DFT results

Calculations on the neutral point defect $\mathrm{Sb_{Ga}}$ in orthorhombic strontium gallium antimonide Sr$_5$Ga$_2$Sb (Fmmm, #69) (32-atom cell, from the pure elements) with MACE-MPA-0 (machine-learned potential) yield an E$_f$ of -1.54 eV.
With rVV10, we obtain for the neutral point defect $\mathrm{Mo_{Se}}$ (site 2 of 4) in hexagonal tantalum tungsten molybdenum selenide TaW$_2$MoSe$_8$ (P-6m2, #187) (36-atom cell, from the pure elements) an E$_f$ of 4.62 eV.